r²SCAN run on BBeY [P6_3/mmc] finished: magnetic moment = 0.09 μB per atom
r²SCAN run on Tl2MoO4 [C2] finished: magnetic moment = 0.00 μB per atom
r2SCAN+rVV10 run on LiPtTlZr [F-43m] finished: magnetic moment = 0.00 μB per atom
r2SCAN+U run on jimboite (B2Mn3O6) (remark: the magnetic order is undecided) finished: magnetic moment = 0.00 μB per atom